bare ruthenium(0001), reaction Ru(dmbd)(CO)3 → Ru(dmbd)(CO)2* + CO* (Ru(dmbd)(CO)3 = tricarbonyl(2,3-dimethylbutadiene)ruthenium) at a full inhibitor layer of butylphosphonic acid (bound by BuPO3H2 → PC4H10O3* + ½ H2; 5.7 per nm²), less one molecule per cell,, 1.57 nm² supercell, gas pressure 10 Pa by transition-state theory on rev-vdW-DF2//r²SCAN+rVV10 (remark: not checked against measurements; from a constrained structure, not a true saddle; the reference layer relaxed to a lower form; the top may be a constrained point on the way into the layer; with estimated vibrations) → log10 of the rate constant of the reaction from the adsorbed state in s⁻¹ (250 °C) -18.5
amorphous Si3N4 with 4.3 NH2 and 4.3 NH per nm², reaction RuO4 → RuO4* (in which the surface's Si-N bond parts) at a full inhibitor layer of pivalic acid (bound by tBuCOOH + NH2* → C5H9O2* + NH3; 3.4 per nm²), 1.16 nm² cell, gas at 10 Pa by transition-state theory on HSE06-D3(BJ)//r²SCAN+rVV10 (remark: not checked against measurements; a structure isn't fully relaxed; from a constrained structure, not a true saddle; its edge-sharing tetrahedra may be unusually reactive; its electronic state is in doubt; one patch of a glass that a learned potential made; other bonds change too; the slab has a lower form; with estimated vibrations) → log10 of the rate constant of the reaction from the adsorbed state in s⁻¹ (250 °C) -14.3
amorphous Al2O3 with 7.2 OH per nm², reaction O-H* + MoCl5 → O-MoCl4* + HCl at a full inhibitor layer of methanethiol (bound by MeSH + OH* → CH3S* + H2O; 4.5 per nm²), 1.11 nm² cell, gas at 10 Pa by transition-state theory on optB88-vdW//r²SCAN+rVV10 (remark: not checked against measurements; one patch of a glass that a learned potential made; the slab has a lower form; with estimated vibrations) → log10 of the rate constant of the reaction from the adsorbed state in s⁻¹ (400 °C) -2.8
a-SiO2 with an OH site density of 4.1 sites/nm², reaction O-H* + Ru(tmm)(CO)3 → O-Ru(CO)3(tmm·H)* (Ru(tmm)(CO)3 = tricarbonyl(trimethylenemethane)ruthenium) at a full inhibitor layer of (3-aminopropyl)triethoxysilane (bound by APTES + H* → SiC7H18NO2* + C2H6O; 1.4 per nm²), 1.45 nm² supercell, gas pressure 10 Pa by transition-state theory on rev-vdW-DF2//r²SCAN+rVV10 (remark: not checked against measurements; an unconfirmed saddle; one patch of a glass that a learned potential made; the slab has a lower form; with estimated vibrations) → log10 of the rate constant of the reaction from the adsorbed state in s⁻¹ (250 °C) -6.6
bare NiSi(010), in the setting Pnma, whose b is the shortest axis, reaction [C5H14NSi]* + HfCl4 → Cl* + [C5H14NSi]HfCl3* at a full inhibitor layer of (dimethylamino)trimethylsilane (bound by SiMe3(NMe2) → SiC5H14N* + ½ H2; 0.9 per nm²), 1.13 nm² cell, gas at 10 Pa by transition-state theory on rev-vdW-DF2//r²SCAN+rVV10 (remark: not checked against measurements; the slab has a lower form; with estimated vibrations) → log10 of the rate constant of the reaction from the adsorbed state in s⁻¹ (250 °C) -9.3
bare tungsten(110), reaction AlMe3 → AlMe2* + Me* (AlMe3 = trimethylaluminium) at a full inhibitor layer of butanethiol (bound by BuSH → C4H9* + S* + ½ H2; 2.7 per nm²), less one molecule per cell,, 1.48 nm² supercell, gas pressure 10 Pa by transition-state theory on optB88-vdW//r²SCAN+rVV10 (remark: not checked against measurements; from a constrained structure, not a true saddle; with estimated vibrations) → log10 of the rate constant of the reaction from the adsorbed state in s⁻¹ (250 °C) 12.7, log10 of the reverse rate constant in s⁻¹ (250 °C) 10.3, log10 of the forward rate per site in s⁻¹, ignoring the reverse reaction (250 °C) 4.4
pristine TiN(100), reaction [C6H6N]* + MoO2Cl2 → Cl* + [C6H6N]MoO2Cl at a full inhibitor layer of aniline (bound by aniline → C6H6N* + ½ H2; 4.5 per nm²), 1.78 nm² supercell, gas pressure 10 Pa by transition-state theory on optB88-vdW//r²SCAN+rVV10 (remark: not checked against measurements; from a constrained structure, not a true saddle; its electronic state is in doubt; the top may be a constrained point on the way into the layer; with estimated vibrations) → log10 of the rate constant of the reaction from the adsorbed state in s⁻¹ (400 °C) -0.1
amorphous HfO2 with 6.7 OH per nm², reaction C3H9Si* + H2O → C3H10OSi + H* at a full inhibitor layer of hexamethyldisilazane (bound by SiMe3(NHSiMe3) + H* → SiC3H9* + SiC3H11N; 2.5 per nm²), 1.19 nm² cell, gas at 10 Pa by transition-state theory on rev-vdW-DF2//r²SCAN+rVV10 (remark: r2SCAN+rVV10 missed its lab check on layers' densities and losses; one patch of a glass that a learned potential made; with estimated vibrations) → log10 of the rate constant of the reaction from the adsorbed state in s⁻¹ (250 °C) -6.7